Within r2SCAN meta-GGA, PtRhV<sub>2</sub> (space group Cmmm, orthorhombic) is found to have a volume of 13.8 Å³ per atom.
Within r2SCAN meta-GGA, Ba2MgPd4In3 (space group P-4m2) is found to have a colour CIELAB (L*) of 84, a colour CIELAB (a*) of -3, a colour CIELAB (b*) of 22 and a colour CIELAB (C*) of 22.
C<sub>14</sub>H<sub>14</sub>N<sub>2</sub>S<sub>3</sub> (space group P-1, triclinic) was studied in r2SCAN+rVV10, where its density equals 1.48 g/cm³.
Within r2SCAN meta-GGA, AuPd<sub>4</sub>Mg (space group Cmmm, orthorhombic) is found to have a nearest neighbours (Pd–Pd) of 2.77 Å, a nearest neighbours (Mg–Pd) of 2.79 Å and a nearest neighbours (Pd–Au) of 2.79 Å.
Within r2SCAN meta-GGA, ordered NiSb<sub>0.5</sub>As<sub>1.5</sub> (space group Pm, monoclinic) is found to have a plasma frequency of 4.15 eV, a rms Fermi velocity of 5.50 ×10⁵ m/s, a resistivity times mean free path of 16.7 ×10⁻¹⁶ Ω m², a lowest plasma frequency of 3.49 eV, a highest plasma frequency of 4.83 eV and a resistivity times mean free path along best axis of 13.6 ×10⁻¹⁶ Ω m².
Cm<sub>2</sub>AuP<sub>2</sub>O (space group C2/m, monoclinic) was studied in r2SCAN meta-GGA, where its mean Bader basin volume (Cm) equals 18.7 Å³, its mean Bader basin volume (Au) equals 23.2 Å³, its mean Bader basin volume (P) equals 22.1 Å³ and its mean Bader basin volume (O) equals 12.6 Å³.
Within r2SCAN meta-GGA, Al<sub>6</sub>Y<sub>2</sub>Ca (space group P6/mmm, hexagonal) is found to have a states at the Fermi level of 0.38 per eV per atom.
Zr<sub>2</sub>SrF<sub>10</sub> (space group C2/c, monoclinic) was studied in r2SCAN meta-GGA, where its computed least direct gap equals 6.70 eV.
Ag2HgSiSe4 (space group I-42m) was studied in r2SCAN+rVV10 shifted to the HSE06 gap, where its refractive index at 589 nm (across c) equals 3.17 and its refractive index at 589 nm (along c) equals 3.04.
Within r2SCAN meta-GGA, AuSbOS (space group P2<sub>1</sub>, monoclinic) is found to have a volume of 24.0 Å³ per atom.
Fe4Rh2Pd3 (space group P-3m1) was studied in r2SCAN meta-GGA, where its plasma frequency equals 5.04 eV, its rms Fermi velocity equals 4.40 ×10⁵ m/s, its resistivity times mean free path equals 13.1 ×10⁻¹⁶ Ω m², its lowest plasma frequency equals 4.96 eV, its highest plasma frequency equals 5.20 eV and its resistivity times mean free path along best axis equals 12.9 ×10⁻¹⁶ Ω m².
Within HSE06 hybrid DFT, Ni<sub>5</sub>Se<sub>4</sub>O<sub>12</sub>Br<sub>2</sub> (space group P-1, triclinic) is found to have a sizes of the largest moments within atomic spheres (Ni) of 1.71 μB.